Calculated properties

Q: What does GGA-PBEsol give for O$_{4}$ScV in #63?
A: The θ$_{D}$ from the mean sound velocity is 525.3 K.

Task: estimate the GGA-PBEsol result for Al2BP3 in I-4m2.
Answer: θ$_{D}$ from the mean sound velocity 615.3 K

Task: estimate the MACE-MPA-0 (machine-learned potential) result for Ge$_{2}$InO$_{7}$Y in #5.
Answer: θ$_{D}$ from the mean sound velocity 408.1 K

Q: What does MACE-MPA-0 (machine-learned potential) give for Al$_{2}$LuO$_{6}$Sc in #146?
A: The θ$_{D}$ from the mean sound velocity is 605.2 K.

Q: What does GGA-PBEsol give for KNa2AuSe2 in Pnnm?
A: The θ$_{D}$ from the mean sound velocity is 165.0 K.

Task: estimate the MACE-MPA-0 (machine-learned potential) result for SnHfSiGeO7 in P1.
Answer: θ$_{D}$ from the mean sound velocity 428.8 K

Task: estimate the LDA+U result for O$_{8}$SnSr$_{4}$Ti in #12.
Answer: θ$_{D}$ from the mean sound velocity 492.5 K

Task: estimate the GGA-PBEsol result for SnPbS4 in P21/c.
Answer: θ$_{D}$ from the mean sound velocity 133.7 K

Q: What does GGA-PBEsol give for Li$_{4}$S$_{4}$Zr in #121?
A: The θ$_{D}$ from the mean sound velocity is 298.6 K.

Q: What does r²SCAN give for As$_{4}$BeCdSi$_{2}$ in #82?
A: The θ$_{D}$ from the mean sound velocity is 375.8 K.

Q: What does HISS give for AsK$_{4}$Na$_{2}$P in #187?
A: The θ$_{D}$ from the mean sound velocity is 253.5 K.

Task: estimate the SevenNet-0 (machine-learned potential) result for CuInNi$_{2}$ in #123.
Answer: θ$_{D}$ from the mean sound velocity 297.2 K